Calculated properties

[DFT (LDA)] orthorhombic BaCaAu₄Si₄ (space group Cmmm) (remark: doubtful: it includes the strain energy of another functional's geometry): enthalpy of mixing ΔH_mix from the I4/mmm end members CaAu₂Si₂ and BaAu₂Si₂ = 12.47 meV/atom